Simulation summary

Within r2SCAN meta-GGA, In6ReO12 (R-3) is found to have an enthalpy of formation of -1.79 eV/atom.
Within r2SCAN meta-GGA, G-phase Co<sub>16</sub>Sc<sub>6</sub>Si<sub>7</sub> is found to have an enthalpy of formation of -0.54 eV/atom.